Calculated properties

* gaseous FCN⁻, doublet, anion of: cyanogen fluoride: ωB97X-D3(BJ) Hirshfeld charge on the F atom -0.30 e, Hirshfeld charge on the C atom -0.22 e, Hirshfeld charge on the N atom -0.49 e, Hirshfeld spin population on the F atom 0.25, Hirshfeld spin population on the C atom 0.47, Hirshfeld spin population on the N atom 0.28
* bare Ru(0001) surface, reaction [C2H3O2]* + HfCp2Cl2 → Cl* + [C2H3O2]Hf(C5H5)2Cl* (HfCp2Cl2 = dichlorobis(cyclopentadienyl)hafnium) at a full inhibitor layer of acetic acid (bound by AcOH → C2H3O2* + ½ H2; 7.6 per nm²), less one molecule per cell,, at a gas pressure of 10 Pa, in a 1.57 nm² simulation cell: transition-state theory on rev-vdW-DF2//r2SCAN+rVV10 (remark: not checked against measurements; from a constrained structure, not a true saddle; with estimated vibrations) log10 of the net rate per site in s⁻¹, ignoring competing reactions (150 °C) -22.4, log10 of the net rate per site in s⁻¹, ignoring competing reactions (250 °C) -18.6, log10 of the net rate per site in s⁻¹, ignoring competing reactions (350 °C) -15.9
* gaseous AgCl(N2), name: chloro(dinitrogen)silver: CCSD(T)//ωB97X-D3(BJ) (remark: not checked against measurements) vertical ionization energy 9.82 eV, adiabatic ionization energy 9.76 eV, adiabatic electron affinity (the anion is in loosely held pieces) 1.07 eV, anion vertical detachment energy (the anion is in loosely held pieces) 1.73 eV
* clean TiN(100), reaction HfCp2Me2 → Hf(C5H5)2Me* + Me* (HfCp2Me2 = bis(cyclopentadienyl)dimethylhafnium), at a gas pressure of 10 Pa, in a 1.16 nm² simulation cell: transition-state theory on r2SCAN+rVV10 (remark: this method missed its lab check on sticking probabilities) log10 of the prefactor of the reaction from the adsorbed state in s⁻¹ (250 °C) 12.6, log10 of the rate constant of the reaction from the adsorbed state in s⁻¹ (250 °C) 3.0
* amorphous In-Ga-Zn-O (In:Ga:Zn = 3:1:2), O atom (bonded to 3 In; 3.24 Å from the defect) at an O vacancy holding one H (charge +1; as H on metal; the missing O was bonded to 2 In and 2 Zn; nearest metals Zn at 1.9 Å, In at 2.1 Å, In at 2.9 Å, Zn at 3.1 Å and Ga at 3.1 Å): r²SCAN (remark: not checked against measurements; a learned potential made the glass; without the cell's charged background, about 0.2 eV higher per unit of positive charge; with the core hole its sign may differ) initial-state O 1s binding-energy shift (relative to its element's mean in the defect-free film) -0.66 eV, initial-state O 1s binding-energy shift (relative to the same atom without the defect) -0.23 eV
* gaseous chlorodimethylgallium (GaMe2Cl), Ga atom (bonded to 2 C and Cl), isolated, in vacuum: r2SCAN ΔSCF on r2SCAN+rVV10 geometries (remark: its lab check passed, but lacked some of these elements; its calibration, in a metal, may not carry over) core-level Ga 2p3/2 binding energy (from the vacuum level, calibrated to one measured line) 1124.21 eV
* Si(100) 2×1 with both atoms of every dimer bearing one H, etch step (*Si)2(*SiH)SiH + HF(g) + NH3(g) → (*Si)2(*SiH)SiF + H2(g) + NH3(g) (HF replacing H, with NH3 as the proton's relay), 1.18 nm² supercell: HSE06-D3(BJ)//r2SCAN+rVV10 (remark: r2SCAN+rVV10 missed its lab check on barriers; a barrierless path may exist; a higher saddle may lie on the way; the saddle covers only a later part of the step; the saddle covers only part of the step) reverse barrier (from the adsorbed products) 0.98 eV
* gaseous Cu(allyl)⁻, doublet, rearranged, anion of: (allyl)copper: ωB97X-D3(BJ) zero-point energy 1.847 eV
* Mo adatom on Ti(0001): r2SCAN+rVV10 (remark: this method missed its lab check on barriers; functionals disagree on its spin) hopping diffusion barrier in the easiest direction 0.053 eV
* MgO, Pt(Mg) center, neutral charge state, spin magnetic moment 2 μ_B: PBEsol (partly with r2SCAN force constants) + T-matrix (remark: not checked against measurements; leaves out scattering by the defect's spin or reorientation) resonant phonon-scattering frequency 3.1 THz
* a-Al₂O₃ with an OH site density of 7.2 sites/nm², reaction C6H4N3* + H2 → benzotriazole + H* at a full inhibitor layer of benzotriazole (bound by benzotriazole + OH* → C6H4N3* + H2O; 3.6 per nm²), at a gas pressure of 10 Pa, in a 1.11 nm² simulation cell: transition-state theory on optB88-vdW//r2SCAN+rVV10 (remark: r2SCAN+rVV10 missed its lab check on layers' densities and losses; includes a surface proton's move; one patch of a glass that a learned potential made; other bonds change too; the loss may only thin the layer; the slab has a lower form) log10 of the net rate per site in s⁻¹, ignoring competing reactions (150 °C) -19.6, log10 of the net rate per site in s⁻¹, ignoring competing reactions (250 °C) -14.6, log10 of the net rate per site in s⁻¹, ignoring competing reactions (350 °C) -11.6, log10 of the net rate per site in s⁻¹, ignoring competing reactions (450 °C) -9.6
* Ga₂O₃ with an amorphous structure, O atom (bonded to 3 Ga; 3.16 Å from the defect) at interstitial H (charge -1; as a hydroxyl; nearest metals Ga at 2.5 Å, Ga at 2.5 Å, Ga at 2.8 Å, Ga at 3.0 Å and Ga at 3.0 Å): r²SCAN (remark: such values missed their lab check; a learned potential made the glass; metals trap two of the electrons, and in HSE06 such forms are almost never as stable as charge +1; includes a lasting rearrangement of the glass) quadrupole coupling C_Q of ¹⁷O 5.61 MHz, field-gradient asymmetry η 0.25
* OH-terminated monoclinic HfO₂(1̄11) (2.3 terminal and 2.3 bridging OH nm⁻²), aniline adsorbed, at a gas pressure of 10 Pa, in a 1.31 nm² simulation cell: transition-state theory on rev-vdW-DF2//r2SCAN+rVV10 (remark: not checked against measurements) log10 of the equilibrium fractional coverage by the intact molecule, ignoring reactions (250 °C) -0.8
* polar orthorhombic (Pca21) Hf0.5Zr0.5O2 with Er on 6.25% of the cation sites and compensating vacancies on 1.56% of the O sites, stress-free, one quasi-random Hf15Zr15Er2O63 cell, uniform polarization reversal through the tetragonal structure: r²SCAN (remark: the same calculation in r2SCAN+rVV10 missed its lab check; real films switch at far lower fields) intrinsic coercive field from the path's steepest slope (forward) 11.2 MV/cm, intrinsic coercive field from the path's steepest slope (backward) 8.7 MV/cm
* a-InGaZnO₄ with interstitial H, S5 (168-atom structural model): DD-PBE0 (remark: a learned potential made the glass; not checked against measurements) transition level below conduction band (+1/-1, between each charge's most stable site, counting only the hydride at -1) -0.32 eV, transition level below conduction band (+1/-1, between each charge's most stable site) 0.16 eV
* t-ZrO₂:Sm (P42/nmc) with 12.5% Sm on the cation sublattice and 3.12% charge-compensating V_O on the O sublattice, fully relaxed Zr₂₈Sm₄O₆₂ supercell, one special quasi-random structure: HSE06 on r2SCAN+rVV10 geometries (remark: not checked against measurements; a more distorted form of the stress-free polar phase is lower; 4f levels left out) highest filled level relative to the polar Pca21 phase's (aligned at the anions) -0.05 eV, lowest empty level relative to the polar Pca21 phase's (aligned at the anions) 0.45 eV
* MoO(acac)2(OH) adsorbed on Mo(321), acac: acetylacetonate: optB88-vdW//rev-vdW-DF2 (remark: the same calculation in rev-vdW-DF2 missed its lab check) formation energy (against Mo(s), CH4(g), H2O(g) and H2(g)) 2.24 eV
* 4H-SiC, Nᵢ-Hᵢ associate, 4H polytype, charge +1, Cs symmetry, local vibrational mode: the 2nd highest of 5, a bend or wag of H across its bond to C: RPBE at r2SCAN's lattice harmonic wavenumber 1479 cm-1
* monoclinic (P21/c) Hf0.5Zr0.5O2 with La on 12.5% of the cation sites and Ta on 12.5% of the cation sites, stress-free, one quasi-random Hf12Zr12La4Ta4O64 cell: HSE (remark: not checked against measurements) shortest edge of the pseudocubic cell 5.199 Å, middle edge of the pseudocubic cell 5.229 Å, longest edge of the pseudocubic cell 5.399 Å
* an isolated pair of neutral Se and Au atoms, lowest electronic state found, spin-unrestricted: scalar-relativistic r2SCAN expectation value of S² (0.35 Å apart) 1.68, expectation value of S² (0.4 Å apart) 0.75, expectation value of S² (0.45 Å apart) 0.76, expectation value of S² (0.5 Å apart) 0.76, expectation value of S² (0.6 Å apart) 0.75, expectation value of S² (0.7 Å apart) 0.75
* wurtzite AlN doped with 33.3% Sc on the cation sites, (0001) thin film, in-plane biaxial strain +2%, one Al₃₂Sc₁₆N₄₈ quasirandom supercell, homogeneous ferroelectric switching along the path through the planar h-BN-like configuration: r2SCAN+rVV10 spontaneous polarization (half the charge switched along c) 95.1 μC/cm², mean travel of the anions relative to the cations 0.891 Å, effective charge of an anion over its travel -3.10 e
* reactant-side complex on the gas-phase pathway from MoCl₅ + Si(OOH)(OSiH₃)₃ to Mo(OOSi(OSiH₃)₃)Cl₄ + HCl, doublet; second reactant: a molecular model of a hydroperoxide; surface modeled: silica: ωB97X-D3(BJ) H-Cl distance (bond that the reaction forms) 2.21 Å, H-Cl Mayer bond order (bond that the reaction forms) 0.10
* CdS (F4̄3m, cubic), three-layer (111) twin lamella, interface pair recurring every 51 Å: HSE06 on r2SCAN geometries (remark: not checked against measurements) computed band gap without the fault 2.108 eV
* the gas-phase dissociative ionization e⁻ + WCl5(NCMe) → WCl5⁺ + MeCN + 2 e⁻, NCMe: acetonitrile: PBE0-D3(BJ)//ωB97X-D3(BJ) (remark: not checked against measurements) thermochemical threshold energy at 0 K 9.40 eV